Task: estimate the GGA-PBEsol result for Sc4HfCu [P4/mmm].
Answer: volume 21.0 Å³ per atom

Q: What does r²SCAN give for PdIn2 [I4/mcm] (+1.6% (100) biaxial strain)?
A: The volume is 20.7 Å³ per atom.